Simulation summary

| compound | symmetry | functional | remark | ΔE_mix vs. P4/mmm ScMnAu₄ and P4/mmm ScFeAu₄ [meV per atom] |
|---|---|---|---|---|
| Au₈FeMnSc₂ | #139 | PBEsol+SOC | doubtful: it includes the strain energy of another functional's geometry | 0.965 |